First-principles data

Task: estimate the r2SCAN result for RhIrCu₂ (R-3m, rhombohedral).
Answer: calculated band gap 0.0 eV

Task: estimate the r2SCAN result for SrAl₂S₄ (P2₁/c, monoclinic).
Answer: calculated band gap 3.6 eV

Task: estimate the HSE06 result for Li₃TaS₄ (I-42m, tetragonal).
Answer: calculated band gap 3.2 eV

Task: estimate the HSE06+D3 result for CdAl₂PoTe₃ (P3m1, trigonal).
Answer: calculated band gap 0.6 eV